Calculated properties

low quartz (silica), Mg on the Si site complexed with N on the O site, in its lowest form at each charge by DD-r²SCAN (remark: not checked against measurements) → transition level above valence band (+2/+1) 3.45 eV
argutite (germanium dioxide), Mn on the Ge site, net spin 3 μB at charge 0 and 4 μB at charge -1 by DD-r²SCAN → transition level above valence band (0/-1) 2.79 eV, transition level below conduction band (0/-1) 2.21 eV
monoclinic ZrO2 (P21/c), Ga on Zr's site next to N on O's site, in its lowest form at each charge by HSE06 (remark: not checked against measurements) → transition level above valence band (+4/+3) 0.87 eV, pressure coefficient of the transition level's height above the valence band (+4/+3) -17 meV/GPa, pressure coefficient of the transition level's depth below the conduction band (+4/+3) 13 meV/GPa
α-alumina, Ge on the Al site complexed with Mg on the Al site, in its lowest form at each charge by r2SCAN (remark: the pair may not be bound; its two charges lie on unlike sites or axes; not checked against measurements) → transition level above valence band (0/-2) 5.29 eV, pressure coefficient of the transition level's height above the valence band (0/-2) 37 meV/GPa, pressure coefficient of the transition level's depth below the conduction band (0/-2) 12 meV/GPa
HZO (HfZrO$_{4}$) (Pc), La on the Zr site complexed with N on the O site, an ordered alloy, in its lowest form at each charge by HSE06 (remark: its two charges lie on unlike sites or axes; not checked against measurements) → transition level above valence band (+1/0) 1.93 eV, pressure coefficient of the transition level's height above the valence band (+1/0) -31 meV/GPa, pressure coefficient of the transition level's depth below the conduction band (+1/0) 42 meV/GPa
wurtzite BeO (P63mc), Re on Be's site by G0W0@r²SCAN + r²SCAN relaxation energies (remark: spin-orbit coupling matters here, and is left out; less sure for a partly filled d or f shell; an unsure finite-size correction; a charge may not be stable; the host's gap may be too narrow; not converged with the cell's size; not checked against measurements) → transition level above valence band (-4/-5) 9.87 eV
sinoite (disilicon dinitride oxide), Ni on the Si site, net spin 4 μB at charge 0 and 3 μB at charge -1 by HISS (remark: the spin is unsure; this method missed its lab check) → transition level above valence band (0/-1) 1.51 eV, transition level below conduction band (0/-1) 5.92 eV
Cu adatom on freestanding monolayer 1T-PtSe$_{2}$ by r²SCAN+rVV10 (remark: at one charge the adatom has sunk in, nearly as a split interstitial; such values missed their lab check) → transition level above valence band (0/-1) 1.35 eV, transition level below conduction band (0/-1) 0.23 eV, transition level relative to the vacuum level (0/-1) -4.60 eV
zinc-blende aluminum phosphide (F$\bar{4}$3m), Pt interstitial by DD-RSH-CAM (remark: a lower state may be missing; spin-orbit coupling matters here, and is left out; less sure for a partly filled d or f shell; a charge may not be stable; this method missed its lab check) → transition level above valence band (+2/+1) 0.20 eV, transition level below conduction band (+2/+1) 2.29 eV
alpha-aluminum fluoride, Bi on the Al site by G0W0@r²SCAN + r²SCAN relaxation energies (remark: spin-orbit coupling matters here, and is left out; a charge may not be stable; the host's gap may be too narrow; not converged with the cell's size; not checked against measurements) → transition level above valence band (0/-1) 11.24 eV
c-boron nitride, Si interstitial by r²SCAN with HSE06 band edges (remark: a lower state may be missing; the guest may have taken a host atom's site; an unsure finite-size correction; the host's gap may be too narrow) → transition level above valence band (+4/+2) 1.64 eV, transition level below conduction band (+4/+2) 4.15 eV, transition level above valence band (+2/+1) 2.60 eV, transition level below conduction band (+2/+1) 3.19 eV
m-hafnium oxide, Nb on the Hf site complexed with the H interstitial, net spin 1 μB at charge +1 and 0 μB at charge 0, in a metastable form at charge +1 by HSE06 → transition level above valence band (+1/0) 3.53 eV, transition level below conduction band (+1/0) 2.19 eV
cubic zinc sulfide, H interstitial, net spin 1 μB at charge 0 and 0 μB at charge -1 by DD-r²SCAN (remark: one charge is never the lowest (negative U)) → transition level above valence band (0/-1) 1.95 eV, transition level below conduction band (0/-1) 1.99 eV
wurtzite gallium nitride, Be on the Ga site complexed with a vacancy on the Ga sublattice, net spin 2 μB at charge 0 and 3 μB at charge -1 by HISS (remark: the same atoms are lower as another defect; may be a broken-symmetry spin state; the spin is unsure; this method missed its lab check) → transition level above valence band (0/-1) 1.57 eV, transition level below conduction band (0/-1) 2.49 eV
rhombohedral bismuth selenide (R$\bar{3}$m), Ba on the Bi site by r²SCAN+rVV10 with HSE06 band edges + a hydrogenic model with r²SCAN's band mass (remark: spin-orbit coupling matters here, and is left out; this method missed its lab check) → transition level above valence band (0/-1) 0.00 eV, transition level below conduction band (0/-1) 0.81 eV
bixbyite dysprosium oxide, Se on the O site by r²SCAN with HSE06 band edges (remark: an unsure finite-size correction; the host's gap may be too narrow; 4f levels left out) → transition level above valence band (+4/+2) 1.17 eV, transition level below conduction band (+4/+2) 4.28 eV
wurtzite aluminum nitride, C on the N site complexed with a vacancy on the Al sublattice, net spin 1 μB at charge +1 and 0 μB at charge 0, in a metastable form at charge +1 by DD-r²SCAN (remark: it has rearranged away from the named sites; one charge is never the lowest (negative U); the same atoms are lower as another defect) → transition level above valence band (+1/0) 2.60 eV, transition level below conduction band (+1/0) 4.05 eV
cubic Al$_{3}$GaP$_{4}$ (P$\bar{4}$3m), K on the Al site, an ordered alloy by HSE06 (remark: a charge may not be stable) → transition level above valence band (+3/+1) 0.03 eV, transition level below conduction band (+3/+1) 2.28 eV
alpha-gallium oxide, Ar interstitial by DD-RSH-CAM (remark: the carriers may be the host's own; a lower state may be missing; the guest may have taken a host atom's site; the host's gap may be too wide; this method missed its lab check) → transition level above valence band (+4/+2) 2.07 eV, transition level below conduction band (+4/+2) 3.83 eV
rutile SnO2 (P42/mnm), Tc on Sn's site, in its lowest form at each charge by r2SCAN (remark: not checked against measurements) → transition level above valence band (+2/+1) 0.32 eV, pressure coefficient of the transition level's height above the valence band (+2/+1) 3 meV/GPa, pressure coefficient of the transition level's depth below the conduction band (+2/+1) 50 meV/GPa
ordered inverse spinel zinc orthostannate (P4$_{1}$22), Ba on the Sn site by r²SCAN with HSE06 band edges (remark: the host's gap may be too narrow; the carriers probably lie mostly on the host's atoms) → transition level above valence band (-1/-2) 1.96 eV, transition level below conduction band (-1/-2) 1.31 eV
in-plane N_Te–N_Te neighbour pair in unsupported monolayer 2H-MoTe$_{2}$ by r²SCAN+rVV10 + SOC (remark: such values missed their lab check) → transition level above valence band (-1/-2) 1.31 eV, transition level below conduction band (-1/-2) -0.28 eV, transition level relative to the vacuum level (-1/-2) -3.63 eV
hexagonal lanthanum oxide, Co interstitial by G0W0@r²SCAN + r²SCAN relaxation energies (remark: a lower state may be missing; less sure for a partly filled d or f shell; r2SCAN misplaces the host's 4f levels; a charge may not be stable; the host's gap may be too narrow; not converged with the cell's size; not checked against measurements) → transition level above valence band (-2/-3) 5.17 eV
cubic Sc2O3 (Ia-3), N on O's site, net spin 1 μB at charge +4 and 2 μB at charge +3, in a metastable form at charge +3 by r2SCAN (remark: it has rearranged away from the named sites; one charge is never the lowest (negative U); a lower electronic state was found; this method missed its lab check) → transition level above valence band (+4/+3) 2.58 eV, transition level below conduction band (+4/+3) 1.86 eV